We ran r²SCAN on Pr2Zn17 intermetallic in R-3m (remark: metallic, and in good metals electrons carry most of the heat) and found that its bulk over shear modulus is 1.46, its longitudinal sound speed is 4.78 km/s, its transverse sound speed is 2.86 km/s, its mean sound speed is 3.16 km/s, its Debye temperature is 374 K and its minimum lattice thermal conductivity is 0.92 W/(m K). We ran r²SCAN on AlAsO4 in I-4 and found that its bulk over shear modulus is 1.20, its longitudinal sound speed is 4.15 km/s, its transverse sound speed is 2.61 km/s, its mean sound speed is 2.87 km/s, its Debye temperature is 337 K and its minimum lattice thermal conductivity is 0.81 W/(m K). We ran r2SCAN+U on BaCr2(SeO3)4 in P-1 and found that its bulk over shear modulus is 1.79, its longitudinal sound speed is 4.68 km/s, its transverse sound speed is 2.65 km/s, its mean sound speed is 2.95 km/s, its Debye temperature is 360 K and its minimum lattice thermal conductivity is 0.94 W/(m K). We ran r²SCAN on V4IrGaC2 in P-6m2 (remark: metallic, and in good metals electrons carry most of the heat) and found that its bulk over shear modulus is 1.53, its longitudinal sound speed is 7.09 km/s, its transverse sound speed is 4.20 km/s, its mean sound speed is 4.65 km/s, its Debye temperature is 612 K and its minimum lattice thermal conductivity is 1.7 W/(m K). When the iron cobalt arsenide FeCoAs4 in P2/m is calculated with r²SCAN (remark: metallic, and in good metals electrons carry most of the heat), the bulk over shear modulus is 1.23, the longitudinal sound speed is 6.11 km/s, the transverse sound speed is 3.82 km/s, the mean sound speed is 4.20 km/s, the Debye temperature is 504 K and the minimum lattice thermal conductivity is 1.2 W/(m K). We ran r²SCAN on half-Heusler LiInGe in F-43m and found that its bulk over shear modulus is 1.21, its longitudinal sound speed is 4.54 km/s, its transverse sound speed is 2.85 km/s, its mean sound speed is 3.14 km/s, its Debye temperature is 338 K and its minimum lattice thermal conductivity is 0.75 W/(m K). When Sr2RhZn3 intermetallic in Pmm2 is calculated with r²SCAN (remark: metallic, and in good metals electrons carry most of the heat), the bulk over shear modulus is 2.17, the longitudinal sound speed is 3.74 km/s, the transverse sound speed is 2.00 km/s, the mean sound speed is 2.23 km/s, the Debye temperature is 230 K and the minimum lattice thermal conductivity is 0.52 W/(m K). We ran r²SCAN on ZrNb2Mo intermetallic in Immm (remark: metallic, and in good metals electrons carry most of the heat) and found that its bulk over shear modulus is 3.68, its longitudinal sound speed is 5.09 km/s, its transverse sound speed is 2.27 km/s, its mean sound speed is 2.56 km/s, its Debye temperature is 289 K and its minimum lattice thermal conductivity is 0.77 W/(m K). We ran r2SCAN+rVV10 on ordered SnSe0.8S0.2 in C2/m and found that its bulk over shear modulus is 1.73, its longitudinal sound speed is 4.10 km/s, its transverse sound speed is 2.34 km/s, its mean sound speed is 2.60 km/s, its Debye temperature is 261 K and its minimum lattice thermal conductivity is 0.55 W/(m K). We ran r2SCAN+rVV10 on SnSiP in Cmcm (remark: metallic, and in good metals electrons carry most of the heat) and found that its bulk over shear modulus is 2.04, its longitudinal sound speed is 4.75 km/s, its transverse sound speed is 2.59 km/s, its mean sound speed is 2.88 km/s, its Debye temperature is 303 K and its minimum lattice thermal conductivity is 0.69 W/(m K). When Ag3BiS3 in R3c is calculated with r²SCAN, the bulk over shear modulus is 3.21, the longitudinal sound speed is 2.64 km/s, the transverse sound speed is 1.24 km/s, the mean sound speed is 1.39 km/s, the Debye temperature is 146 K and the minimum lattice thermal conductivity is 0.35 W/(m K). When TiZnSn in Amm2 is calculated with r²SCAN (remark: metallic, and in good metals electrons carry most of the heat), the bulk over shear modulus is 1.93, the longitudinal sound speed is 4.86 km/s, the transverse sound speed is 2.69 km/s, the mean sound speed is 3.00 km/s, the Debye temperature is 343 K and the minimum lattice thermal conductivity is 0.84 W/(m K).